{"formula": "CoNi3Si4", "sg": "Pmc21, orthorhombic", "case": "under biaxial strain of +0.8% in the (001) plane", "xc": "DFT (PBEsol)", "electronic density of states near the Fermi level (within about 0.4 eV) [states/eV per atom]": 0.301, "energy relative to the unstrained structure [meV atom⁻¹]": 1.346, "mean in-plane stress (negative in compression) [GPa]": 2.015}